DFT results

Formula & System & Theory & Remark & Mean reaction energy (from zero up to this coverage) [eV] & Mean reaction energy (from 17.4 per nm² up to this coverage) [eV] \\
\hline
H/Ru(10-10) with 26.2 H atoms nm⁻² adsorbed on the originally clean surface & reaction 1/2 H2(g) → H(surface), 0.92 nm^2 surface supercell & r²SCAN+rVV10 & this method missed its lab check; r2SCAN+rVV10's magnetism here may be an artefact & -0.38 & 0.00 \\